Crystal  System  Method  Remark  NQCC C_Q for ¹⁷O [MHz]
underdense amorphous InGaZnO4 of density 5.53 g/cm³  O atom (bonded to 2 Ga and 1 Zn at 1.87 to 1.99 Å), defect-free quenched configuration #4  LAK on r2SCAN geometries  such values missed their lab check; a learned potential made the glass  3.52